Computed values

compound & method & remark & segregation energy relative to the same defect in bulk TaN (negative = favourable) [eV] \\
\hline
diffusion of the interstitial H along the Σ7 (21-30) twin boundary in WC-type TaN & PBEsol & not checked against measurements & -1.32 \\